Computed values

Calculations on a C atom (bonded to 2 C and O) of intact adsorbed phenol on clean Si(100)-p(2×2) surface with asymmetric dimers (at a coverage of 0.85/nm²) with HSE06 ΔSCF on r2SCAN+rVV10 geometries (remark: not checked against measurements; less sure, as electrons probably drifted into a level that the hole pulls down) yield a core-level C 1s binding-energy shift (relative to C bonded to O and 2 C in gaseous phenol) of -1.30 eV.